First-principles data

We ran vdW-DF3-opt2 on MgZnI2 in P63/mmc (remark: without LO-TO splitting) and found that its highest zone-center phonon frequency is 285 cm⁻¹. When BeMg₂Zn₂Te₅ in R3m, No. 160 (+2.4% uniaxial strain along [1-100]) is calculated with DFT (r2SCAN), the mean electronic relative permittivity is 6.410 and the long-wavelength refractive index (mean over directions) is 2.532. When ordered In₀.₄Al₀.₆As₀.₄Sb₀.₆ in R3m, No. 160 (-3% biaxial strain in the (0001) plane) is calculated with SevenNet-0 (machine-learned potential), the volume is 29 Å³ per atom. When AlHf₄N₄ in I4/m, No. 87 is calculated with HISS, the theoretical band gap is 0.0 eV. When AgAl in I4₁/amd, No. 141 (on the lattice of AgIn) is calculated with DFT-PBEsol, the density of states within about 0.2 eV of the Fermi level is 0.388 states/eV per atom, the Drude plasma energy (mean over directions) is 8.165 eV, the Drude plasma energy (in the basal plane) is 8.354 eV, the Drude plasma energy (along c) is 7.775 eV, the resistivity times mean free path, ρλ (mean over directions) is 8.558 10⁻¹⁶ Ω m² and the resistivity times mean free path, ρλ (in the basal plane) is 8.319 10⁻¹⁶ Ω m². We ran DFT-PBEsol on HfZr₂Ti₆CN₂ in Cm, No. 8 and found that its longitudinal speed of sound in a polycrystal is 6.376 km/s, its transverse speed of sound in a polycrystal is 3.666 km/s and its elastic Debye temperature is 493.1 K. We ran hybrid DFT (HSE06) on Mg2Cd3O5 in I4/mmm and found that its theoretical band gap is 1.5 eV. When AgSnSb in F4̄3m, No. 216 (+2.25% uniaxial strain along [001]) is calculated with DFT (LDA) (remark: without LO-TO splitting), the highest zone-center phonon frequency is 117 cm⁻¹.